Simulation summary

monoclinic hafnium oxide (P2_1/c), fluorine dopant on an oxygen site next to a silicon dopant on a hafnium site, charge +1, at a 3-fold site of O, C1 symmetry by RPBE at r²SCAN's lattice => mean distance from Si to 2 O neighbours (for the defect's Si) 1.733 Å, bond length F-Hf (the shortest at the defect) 2.151 Å